Simulation summary

Formula; Space group; Theory; Result
monoclinic HgPb₂S₃; C2/m; r2SCANh; computed minimum direct energy gap 1.766 eV
monoclinic Pb₄S₃Te; C2/m; vdW-DF3-opt2; atomic volume 28 A^3/atom